DFT results

formula  case  functional  remark  vacuum work function [eV]
WTaS₄  2D form  MS2  -  6.00
CoTiO₂Br₂  2D form, uniaxially strained in-plane by +1%, normal to a shortest lattice vector  DFT (LDA)  doubtful  5.51
WNbS₂Te₂  2D form  DFT-PBE  doubtful  4.76
NbW₂S₃Se₃  2D form  DFT-r2SCAN  -  5.63